Computed values

[GGA-PBEsol] Li3WCl6 in Fm-3m: enthalpy of formation = -1.06 eV atom⁻¹